Simulation summary

TaNb2Mn3 [P4/mmm] by HSE12s => density of states within about 0.4 eV of the Fermi level 0.257 states/eV per atom
tetragonal InAgAu [I4mm], (110) facet, slab thickness = 6.7 Å by HISS (remark: doubtful: it includes the strain energy of another functional's geometry) => surface energy 0.64 J/m2